r2SCAN predicts that an In atom (bonded to 4 O and 2 H; to 5 O without the defect; 2.00 Å from the defect) at an O vacancy holding two H (charge 0; as two H on metals; the missing O was bonded to 2 In and 2 Zn; nearest metals Zn at 1.9 Å, In at 2.4 Å, Zn at 2.6 Å, In at 2.8 Å and Zn at 3.0 Å) in amorphous In-Zn mixed oxide with a molar In-to-Zn ratio of 1:2 (remark: not checked against measurements; a learned potential made the glass; with the core hole its sign may differ) has an initial-state In 1s core-level shift (CLS) from the mean In binding energy in the defect-free film of -0.06 eV and an initial-state contribution to the In 1s binding energy shift, referenced to the same atom with no defect present of 0.06 eV.
r2SCAN+rVV10//rev-vdW-DF2 predicts that the reaction AlH(CH3)2* → AlH(CH3)* + CH3* on Al/Sc-terminated Al3Sc(111) precovered with 2.5 Me-amd per nm² (2.03 nm² cell, Me-amd: N,N'-dimethylacetamidinate) (remark: the same calculation in rev-vdW-DF2 missed its lab check on clean surfaces' barriers; the barrier may be too high, as the path starts above the reactants' lowest state; the surface itself rearranges; the layer rearranges into a higher form than its reference, and a lower one may exist; the clean surface's cell may differ in width) has a transition-state energy relative to that on the clean surface, both referenced to the gas phase of 0.50 eV.
r2SCAN predicts that Sb migration by the interstitial mechanism in NbC (space group Fm-3m) (remark: not checked against measurements; a lower path may be missing) has an Em (3D) of 4.27 eV, a highest saddle-point energy along the Sb diffusion path relative to bulk Sb of 15.72 eV and a direct interstitial hopping barrier (no intermediate substitutional configuration) of 1.58 eV.
r2SCAN+rVV10 predicts that amorphous Si2N2O (1.7 NH2, 3.4 OH, 3.4 NH per nm²) with 3.4 HF per nm² adsorbed (lateral cell area of 1.18 nm²) (remark: a rebuilt layer, which a real surface needn't reach; one patch of a glass that a learned potential made; the starting surface has a lower form) has a pre-modification mean Bader charge of surface Si that becomes bonded to 1 added F of 3.28 e, a ⟨q_Bader⟩ after modification, surface Si coordinated by 1 added F of 3.31 e, a mean length of the intact back bonds to N, O before the modification (surface Si bonded to 1 F of the added atoms) of 1.697 Å and a mean length of the intact back bonds to N, O after the modification (surface Si bonded to 1 F of the added atoms) of 1.676 Å.
DD-RSH-CAM predicts that Au_i in arsenic selenide (As2Se3) (space group C2/m) (remark: a lower state may be missing; this method missed its lab check) has a most positive thermodynamically stable charge state of 1 e and a minimum stable charge state of -1 e.
PBEsol predicts that V_Y-mediated Sc_Y diffusion in cubic yttria (space group Ia-3) (path: the lowest for long-range travel, charge -3) (remark: not checked against measurements) has a migration barrier of 2.59 eV.
r2SCAN predicts that an N vacancy with added O near the interface of SiO2 on GaN(1-100) (0.5 Å into the GaN from interface 1) (remark: one site in one model; not checked against measurements) has an Eb(O) at constant q = -1 (vs. free O atom, Eb > 0 means bound) of 7.57 eV.
RPBE gives an O vacancy in the interface region of SiO2 on Si(001), model 3 (0.1 Å into the amorphous SiO2 from interface 1, total charge 0, reaction: Si-Si + H2O → Si-OH + H-Si) (remark: one path at one site in one model; not checked against measurements) an energy change from the isolated neutral site and gaseous H2O to the initial state of 0.94 eV, an ETS relative to neutral site + H2O(g) of 2.64 eV and a final-state energy on the reaction path, measured from the unreacted neutral site and isolated H2O of 0.47 eV.
r2SCAN+rVV10//rev-vdW-DF2 predicts that the reaction CC(O)O* → CO2* + C* on Pt(111) (remark: not checked against measurements) has a reaction energy with each species adsorbed separately of -0.71 eV.
ωB97M-V//ωB97X-D3(BJ) predicts that the gas-phase conversion of RuF5 to RuClF4 via protonolysis by HCl with release of HF (remark: this method missed its lab check on transition metals' reaction enthalpies) has a heat of reaction ΔH at 298 K of -58.0 kJ/mol, a ΔG of reaction at 100 °C and 1 bar of -56.3 kJ/mol, a ΔG of reaction at 200 °C and 1 bar of -55.9 kJ/mol, a ΔG of reaction at 300 °C and 1 bar of -55.6 kJ/mol and a ΔG of reaction at 400 °C and 1 bar of -55.3 kJ/mol.
HISS + transition-state theory with a kT/h prefactor predicts that a Si dangling bond (backed by three O) near the interface of SiO2 on Si0.5Ge0.5(001) strained to Si (3.6 Å into the amorphous SiO2 from interface 2, total charge 0, reaction: Si-Cl + H2O → Si-OH + HCl) (remark: one path at one site in one model; the reactants have a lower arrangement; not checked against measurements) has a log10 of the ZPE-corrected forward rate constant in s⁻¹ at 125 °C of -2.3 and a log10 of the ZPE-corrected forward rate constant in s⁻¹ at 400 °C of 4.1.
DD-PBE0 on HSE06 geometries gives Ge_Zr-Ge_Zr in baddeleyite (zirconium dioxide) (charge -1, spin 1/2, about C1 symmetry, nucleus: O with 1 Ge at 1.83 Å and 2 Zr at 2.11 to 2.18 Å, 1.83 Å from the atom with the most spin) (remark: this charge is never the stable one) an isotropic part of the ¹⁷O hyperfine tensor of -50.9 MHz, a uniaxial hyperfine constant b of the oxygen-17 nucleus (A∥ = a + 2b) of -11.4 MHz, a ¹⁷O quadrupole coupling constant of -4.79 MHz and a Voronoi spin population of the atom of 0.068 electrons.